Formula, Symmetry, Method, Remark, Energy of mixing from YLuO3 and YLuS3 in the R32 structure [meV/atom]
Lu2Y2S3O3, "C2, #5", r²SCAN, doubtful: the cell and its end members may not have kept one structure, 137.7